Task: estimate the DFT-PBEsol result for Cu$_2$InSn (space group Pmmn) (starting from the Pmmn structure) (remark: without LO-TO splitting).
Answer: maximum zone-center phonon frequency (no LO-TO splitting) 241 cm^-1

Q: What does PET-OMAD-S (machine-learned potential) give for Au$_3$BiS$_4$ (space group C2/m) (remark: without LO-TO splitting)?
A: The maximum zone-center phonon frequency (no LO-TO splitting) is 318 cm^-1.

Q: What does OFR2 give for VMnNi$_2$ (space group I4/mmm) (remark: doubtful)?
A: The magnetic moment is 0.57 μB per atom.

Q: What does DFT-r2SCAN give for silver antimony telluride (space group Amm2)?
A: The density of states within about 0.2 eV of the Fermi energy is 0.370 states/eV per atom and the mean magnitude of the group velocity on the Fermi surface is 6.316 10⁵ m/s.

Q: What does PET-OMat-S (machine-learned potential) give for Mg$_2$CuAlTe$_4$ (space group I$\bar{4}$2m) (remark: without LO-TO splitting)?
A: The maximum zone-center phonon frequency (no LO-TO splitting) is 292 cm^-1.

Q: What does r2SCAN+D3(BJ) give for Hf$_4$Se$_5$S$_3$ (space group Pm) (Pm configuration, 46% heteroatomic pairs)?
A: The E$_{form}$ is -1.67 eV per atom.

Task: estimate the DFT-HSE06 result for AgCu2VSe4 (space group P-42m).
Answer: theoretical energy band gap 1.60 eV

Q: What does DFT-PBEsol give for TiWPt2Al4 (space group Pmm2)?
A: The theoretical energy band gap is 0.00 eV.